Task: estimate the r2SCAN+D3(BJ) result for CdHg4Zn3S8 (space group R3m).
Answer: hole mass (harmonic mean over directions) 0.288 m_e

Q: What does DFT-PBEsol give for hexagonal La2LuScO6 (space group P-6m2, hexagonal)?
A: The volume is 19 Å³ per atom.

Task: estimate the HSE06+D3(BJ) result for tetradymite-type Bi2Te2Se (space group R-3m, rhombohedral) (uniaxial strain ε = -1.5% along [1-100]).
Answer: calculated smallest direct gap 0.408 eV, energy relative to the unstrained cell 1.358 meV/atom and uniaxial stress, positive in tension -0.939 GPa
In experiments on unstrained Bi2Te2Se (R-3m), the band gap is 0.3 eV.

Q: What does DFT (LDA) give for trigonal MgLaAgP2 (space group P3m1, trigonal)?
A: The mean electron effective mass is 0.47 electron masses.

Q: What does DFT-PBEsol give for trigonal GaAl2N3 (space group P-3m1, trigonal) (P = 8 GPa) (remark: without LO-TO splitting)?
A: The highest zone-center phonon frequency is 790 cm⁻¹.

Task: estimate the DFT-r2SCAN result for trigonal Ba2SrSb2 (space group P-3m1, trigonal).
Answer: calculated smallest direct gap 1.013 eV

Task: estimate the DFT-HSE06 result for AuCd-type MoPt (-1.6% (010) biaxial strain).
Answer: volume 15 Å³ per atom

Q: What does DFT-r2SCAN give for hexagonal IrRu3 (space group P63/mmc, hexagonal)?
A: The density is 15.06 g/cm³, the mean distance to the nearest neighbour is 2.652 Å, the lattice constant a is 5.425 Å, the lattice constant c is 4.287 Å and the mean distance from the Ir site to its 12 nearest neighbours is 2.686 Å.

Task: estimate the PET-OMat-S (machine-learned potential) result for tetragonal LaRuGeN (space group P4/nmm, tetragonal).
Answer: lowest optical phonon at the zone centre (negative if imaginary) 58.04 cm⁻¹

Task: estimate the vdW-DF-C09 result for trigonal NaMgCuF6 (space group P312, trigonal).
Answer: volume 12 Å³ per atom

Q: What does optB88-vdW give for orthorhombic ordered Sc2Mo0.5W0.5N4 (space group F222, orthorhombic)?
A: The mean electron effective mass is 0.39 electron masses.

Task: estimate the MACE-MPA-0 (machine-learned potential) result for orthorhombic Zn2SiO4 (space group Cmmm, orthorhombic).
Answer: lowest optical phonon at the zone centre (negative if imaginary) 85.65 cm⁻¹

Q: What does DFT-PBEsol give for tetragonal Ba2Ag2SeTeF2 (space group P4mm, tetragonal)?
A: The hole mass (harmonic mean over directions) is 0.492 m_e, the shear modulus (Hill average) is 22.73 GPa, the Young's modulus (Hill average) is 59.52 GPa, the elastic constant C11 is 97.85 GPa and the elastic constant C12 is 29.07 GPa.

Q: What does DD-RSH-CAM give for tetragonal ordered AlAs0.8Sb0.2 (space group I-4m2, tetragonal) (uniaxial strain ε = +1% along [001])?
A: The calculated smallest direct gap is 1.924 eV.

Task: estimate the DFT-PBEsol result for Mg2Ga3 (space group R-3m).
Answer: formation energy -0.1 eV per atom

Q: What does PET-OMat-S (machine-learned potential) give for orthorhombic ordered PbSe0.6Te0.4 (space group Immm, orthorhombic)?
A: The formation energy is -0.5 eV per atom.

Task: estimate the DFT-HSE06 result for orthorhombic ordered K0.5Na0.5CuBr2 (space group I222, orthorhombic).
Answer: mean electron effective mass 0.48 electron masses

Task: estimate the DFT (LDA) result for Co5Pd (space group P-3m1).
Answer: net magnetic moment 1.4 μB per atom

Q: What does DFT-r2SCAN give for trigonal ordered Sn0.5Ge0.5 (space group P-3m1, trigonal) (P = 1 GPa)?
A: The volume is 28 Å³ per atom.

Q: What does DFT-r2SCAN give for hexagonal Hf2GaN (space group P63/mmc, hexagonal) (uniaxial strain ε = +1.5% along [1-100])?
A: The calculated band gap is 0.0 eV.

Task: estimate the mTASK result for triclinic ScO2 (space group P-1, triclinic).
Answer: density of states within about 0.2 eV of the Fermi level 0.293 states/eV per atom

Q: What does rSCAN give for monoclinic Sr4CdCuP2As2 (space group Pm, monoclinic)?
A: The density of states within about 0.2 eV of the Fermi level is 0.387 states/eV per atom.

Q: What does DFT-PBEsol give for TiZr2Zn3 (space group P4/mmm)?
A: The density of states within about 0.4 eV of the Fermi level is 0.619 states/eV per atom.

Q: What does GW (G0W0 from r2SCAN) give for rhombohedral Y3InCu4O8 (space group R-3m, rhombohedral)?
A: The calculated band gap is 2.9 eV.